DFT results

Calculations on the (100) In₂AlPAs₂ surface (space group I4̄m2, No. 119) (8.3 Å film) with TPSS (remark: doubtful: it includes the strain energy of another functional's geometry) yield a specific surface energy of 0.56 J m⁻².
Calculations on the (010) surface of Cr3C (space group Pnma) (13.2 Å film) with PET-OMat-S (machine-learned potential) yield a specific surface energy of 3.23 J m⁻².
With MACE-MPA-0 (machine-learned potential), we obtain for the (100) UOS surface (space group P4/nmm, No. 129) (3.7 Å film) a specific surface energy of 0.48 J m⁻².
With MACE-MPA-0 (machine-learned potential), we obtain for the (101̄0) BaRuV₂O₈ surface (space group P3̄m1, No. 164) (9.5 Å film) a specific surface energy of 0.92 J m⁻².
Calculations on the (11-20) surface of SrHfB2C2 (space group P-3m1) (8.9 Å film) with DFT (PBEsol) yield a specific surface energy of 1.31 J m⁻².
With optB88-vdW, we obtain for the (100) ZrIrP surface (space group Pnma, No. 62) (16.2 Å film) (remark: doubtful: it includes the strain energy of another functional's geometry) a specific surface energy of 2.77 J m⁻².
With DFT (PBEsol), we obtain for the (101̄0) TiRhAs surface (space group P6̄2m, No. 189) (5.6 Å film) a specific surface energy of 2.13 J m⁻².
With MACE-MPA-0 (machine-learned potential), we obtain for the (110) TiFeIrGa surface (space group F4̄3m, No. 216) (6.3 Å film) a specific surface energy of 1.91 J m⁻².
Calculations on the (101) surface of Ba3Mg2 (space group P4/mmm) (8.4 Å film) with DFT (PBEsol) yield a specific surface energy of 0.51 J m⁻².
Calculations on the (100) PtPd₆Au₂ surface (space group C2/m, No. 12) (8.3 Å film) with DFT (PBEsol) yield a specific surface energy of 1.82 J m⁻².
With DFT-LDA, we obtain for the (001) surface of RbHgBr3 (space group C2/m) (10.2 Å film) (remark: doubtful: it includes the strain energy of another functional's geometry) a specific surface energy of 0.12 J m⁻².
With DFT (r2SCAN), we obtain for the (101) surface of Ca3Mg4 (space group I4/mmm) (3.7 Å film) a specific surface energy of 0.67 J m⁻².
With N12, we obtain for the (110) ordered Sr₀.₈Ca₀.₂Te surface (space group I4/mmm, No. 139) (13.1 Å film) (remark: doubtful: it includes the strain energy of another functional's geometry) a specific surface energy of 0.25 J m⁻².
Calculations on the (010) SrW₂O₆ surface (space group C2/m, No. 12) (8.8 Å film) with DFT (r2SCAN) yield a specific surface energy of 1.00 J m⁻².
With DFT (r2SCAN), we obtain for the (112̄0) Cd₃STe₂ surface (space group P3m1, No. 156) (6.6 Å film) a specific surface energy of 0.29 J m⁻².
Calculations on the (111) Y₆Al₂N surface (space group Fm3̄m, No. 225) (11.0 Å film) with DFT (r2SCAN) yield a specific surface energy of 1.10 J m⁻².